Computed values

Pnma Sn2S3(001) on P63/m Si3N4(10-10) by r2SCAN+rVV10 -> work of separation per unit area 0.782 J/m2, shortest nearest-neighbor distance across the interface 2.16 Å, interface dipole barrier -0.221 eV